Mg(NH₃)(H₅BN)₂ (magnesium amidoborane monoammoniate) (space group P2₁/c); r2SCAN+rVV10; E_vac − E_CBM (monolayer) 0.35 eV; single-layer thickness (outermost atoms, center to center) 8.24 Å; center-to-center distance between adjacent layers in the bulk 7.78 Å; shortest distance between atoms in adjacent layers 2.09 Å
CrSnSe3 (space group R-3); r2SCAN+rVV10; E_vac − E_CBM (monolayer) 4.58 eV; net moment μ_net of the free-standing layer 3 μB per formula unit; single-layer thickness (outermost atoms, center to center) 3.26 Å; layer strain upon isolation from the bulk -0.5 %; center-to-center distance between adjacent layers in the bulk 6.43 Å; shortest distance between atoms in adjacent layers 3.80 Å
AlGeSe₃ (space group P3̄1m); r2SCAN+rVV10; E_vac − E_CBM (monolayer) 3.92 eV; single-layer thickness (outermost atoms, center to center) 3.26 Å; layer strain upon isolation from the bulk 0.0 %; center-to-center distance between adjacent layers in the bulk 6.69 Å; shortest distance between atoms in adjacent layers 3.84 Å
PbS₂O₃ (space group Pbca); r2SCAN+rVV10; E_vac − E_CBM (monolayer) 2.42 eV; single-layer thickness (outermost atoms, center to center) 6.71 Å; center-to-center distance between adjacent layers in the bulk 8.03 Å; shortest distance between atoms in adjacent layers 3.08 Å
CeAg₂I₈ (space group C2/m); r2SCAN+rVV10; E_vac − E_CBM (monolayer) 5.72 eV; single-layer thickness (outermost atoms, center to center) 4.50 Å; center-to-center distance between adjacent layers in the bulk 5.80 Å; shortest distance between atoms in adjacent layers 4.08 Å
EuRe₂O₈ (space group P3̄m1); r2SCAN+rVV10; E_vac − E_CBM (monolayer) 4.58 eV; net moment μ_net of the free-standing layer 7 μB per formula unit; single-layer thickness (outermost atoms, center to center) 7.14 Å; layer strain upon isolation from the bulk -1.5 %; center-to-center distance between adjacent layers in the bulk 4.83 Å; shortest distance between atoms in adjacent layers 3.08 Å
PbPuBr6 (space group C2/m); r2SCAN+rVV10; E_vac − E_CBM (monolayer) 6.43 eV; net moment μ_net of the free-standing layer 4 μB per formula unit; single-layer thickness (outermost atoms, center to center) 3.84 Å; center-to-center distance between adjacent layers in the bulk 5.73 Å; shortest distance between atoms in adjacent layers 3.83 Å
UTeO5 (space group Pbcm); r2SCAN+rVV10; E_vac − E_CBM (monolayer) 4.41 eV; single-layer thickness (outermost atoms, center to center) 3.73 Å; center-to-center distance between adjacent layers in the bulk 5.26 Å; shortest distance between atoms in adjacent layers 2.75 Å
LiZnBr₃ (space group P2₁/m); r2SCAN+rVV10; E_vac − E_CBM (monolayer) 2.89 eV; single-layer thickness (outermost atoms, center to center) 8.54 Å; center-to-center distance between adjacent layers in the bulk 9.22 Å; shortest distance between atoms in adjacent layers 3.96 Å
SrTeO₃·H₂O (space group P2₁/c); r2SCAN+rVV10; E_vac − E_CBM (monolayer) 1.85 eV; single-layer thickness (outermost atoms, center to center) 5.31 Å; center-to-center distance between adjacent layers in the bulk 7.30 Å; shortest distance between atoms in adjacent layers 1.73 Å
ThSe2Cl2 (space group C2/m); r2SCAN+rVV10; E_vac − E_CBM (monolayer) 3.97 eV; single-layer thickness (outermost atoms, center to center) 4.47 Å; center-to-center distance between adjacent layers in the bulk 6.36 Å; shortest distance between atoms in adjacent layers 3.35 Å
AgCuI₂Br₆ (space group P1̄); r2SCAN+rVV10; E_vac − E_CBM (monolayer) 6.34 eV; net moment μ_net of the free-standing layer 0.00 μB per formula unit; single-layer thickness (outermost atoms, center to center) 5.29 Å; center-to-center distance between adjacent layers in the bulk 5.38 Å; shortest distance between atoms in adjacent layers 3.24 Å